Compound & Case & Method & Remark & Result \\
\hline
fluorinated monoclinic HfO2(-111), with 18.3 F per nm² & one impact of a neutral 25 eV H atom, incident along the normal, on a line that passes 1.14 Å from F 1.0 Å above the top and 1.30 Å from Hf 0.5 Å below the top, slab at 0 K, depths below the host's highest atom, negative above it & r²SCAN molecular dynamics & one trajectory, not a mean & projectile dNN (t = 0.1 fs) 2.82 Å; projectile dNN (t = 1 fs) 2.26 Å; projectile dNN (t = 2 fs) 1.75 Å; projectile dNN (t = 2.9 fs) 1.34 Å; projectile dNN (t = 3.8 fs) 1.18 Å; projectile dNN (t = 4.8 fs) 1.35 Å \\
MoS₂ in the monolayer limit & one impact of a neutral 15 eV Ar atom, 0° off normal, aimed 0.1 Å from the center of the most open top-layer hollow, initial line of flight 1.73 and 1.87 Å from two top S atoms, T_sub = 0 K, depth w.r.t. the uppermost host atom (+ below, − above) & r²SCAN molecular dynamics & one trajectory, not a mean & projectile dNN (t = 78.1 fs) 2.46 Å; projectile dNN (t = 93.9 fs) 2.80 Å; projectile dNN (t = 106.7 fs) 3.32 Å; projectile dNN (t = 119.1 fs) 3.90 Å \\
clean (0001) surface of ruthenium & one impact of a neutral 25 eV F atom, launched straight down at a 0 K slab, toward a spot 0.1 Å from the highest Ru atom, on a line 0.10 Å from a top Ru and 1.48 Å from another Ru 2.0 Å below the top, depths counted down from the highest host atom, negative values lying above it & r²SCAN molecular dynamics & one trajectory, not a mean & projectile dNN (t = 25.4 fs) 3.10 Å \\
p(2×2)-reconstructed Si(100) (initially bare, buckled dimers) after an uptake of 10.2 Cl atoms nm⁻² & one impact of a neutral 25 eV Ar atom, normal incidence, impact parameters 1.95 Å to Cl (1.1 Å deep) and 1.75 Å to Si (4.3 Å deep), slab at 0 K, depth measured from the topmost host atom, positive inward & r²SCAN molecular dynamics & one trajectory, not a mean & projectile dNN (t = 452.4 fs) 3.91 Å \\
clean (100) surface of tungsten & one impact of a neutral 15 eV He atom, 0° off-normal, 0 K slab, initial line of flight 0.70 Å from W in the top layer and 1.64 Å from W at z = 1.5 Å, depth z positive into the slab from the outermost host atom & r²SCAN molecular dynamics & one trajectory, not a mean & projectile dNN (t = 13.9 fs) 1.65 Å; projectile dNN (t = 16.6 fs) 2.02 Å; projectile dNN (t = 24.4 fs) 1.99 Å; projectile dNN (t = 32 fs) 2.61 Å; projectile dNN (t = 39.5 fs) 2.91 Å; projectile dNN (t = 46.9 fs) 3.84 Å \\
clean (111) surface of platinum & one impact of a neutral 14.3 eV Xe atom, target at 0 K, bombarded at 45° to the normal, line of incidence 1.84 and 1.91 Å from two Pt atoms in the top surface plane, depth zero at the highest host atom, negative on the vacuum side & r²SCAN molecular dynamics & one trajectory, not a mean & projectile dNN (t = 1.3 fs) 4.45 Å; projectile dNN (t = 16.5 fs) 3.98 Å; projectile dNN (t = 30.6 fs) 3.60 Å; projectile dNN (t = 44.8 fs) 3.11 Å; projectile dNN (t = 59 fs) 2.62 Å; projectile dNN (t = 73.8 fs) 2.25 Å \\
restructured a-Si₃N₄ with NH₂ and NH & one impact of a neutral 25 eV Ar atom, incident along the normal, aimed at a point 0.1 Å from the highest Si atom, on a line that passes 0.60 Å from H 0.7 Å above the top and 0.66 Å from N at the top, slab at 0 K, depths below the host's highest atom, negative above it & r²SCAN molecular dynamics & one trajectory, not a mean; a learned potential made the glass & projectile dNN (t = 1.2 fs) 2.98 Å; projectile dNN (t = 7.1 fs) 2.35 Å; projectile dNN (t = 13 fs) 1.79 Å; projectile dNN (t = 19 fs) 1.67 Å; projectile dNN (t = 24.1 fs) 1.78 Å; projectile dNN (t = 26.5 fs) 1.81 Å \\
(0001) face of graphite & one impact of a neutral 56 eV Ar atom, 0° off normal, aimed 0.1 Å from the center of the most open top-layer hollow, initial line of flight 1.32 and 1.36 Å from two top C atoms, T_sub = 0 K, depth w.r.t. the uppermost host atom (+ below, − above) & r²SCAN molecular dynamics & one trajectory, not a mean & projectile dNN (t = 0.8 fs) 3.43 Å; projectile dNN (t = 4.7 fs) 2.85 Å; projectile dNN (t = 8.7 fs) 2.30 Å; projectile dNN (t = 13 fs) 1.86 Å; projectile dNN (t = 15 fs) 1.75 Å; projectile dNN (t = 20 fs) 1.71 Å \\
bare Cu(111) & one impact of a neutral 35 eV Ar atom, incident along the normal, on a line that passes 0.71 Å from Cu at the top and 1.90 Å from Cu at the top, slab at 0 K, depths below the host's highest atom, negative above it & r²SCAN molecular dynamics & one trajectory, not a mean & projectile dNN (t = 29.8 fs) 1.69 Å; projectile dNN (t = 43 fs) 1.79 Å; projectile dNN (t = 69 fs) 2.78 Å; projectile dNN (t = 81.4 fs) 3.06 Å; projectile dNN (t = 93.6 fs) 3.45 Å; projectile dNN (t = 118 fs) 4.42 Å \\
amorphous SiO₂ surface with a free OH density of 1.4 nm⁻² & one impact of a neutral 25 eV Ar atom, incident along the normal, aimed at a point 0.1 Å from the highest Si atom, on a line that passes 1.28 Å from O at the top and 1.96 Å from H 0.1 Å above the top, slab at 0 K, depths below the host's highest atom, negative above it & r²SCAN molecular dynamics & one trajectory, not a mean; a learned potential made the glass & projectile dNN (t = 1.2 fs) 3.33 Å; projectile dNN (t = 7.1 fs) 2.74 Å; projectile dNN (t = 13.1 fs) 2.21 Å; projectile dNN (t = 19.4 fs) 1.87 Å; projectile dNN (t = 28.3 fs) 1.59 Å; projectile dNN (t = 49.3 fs) 2.30 Å \\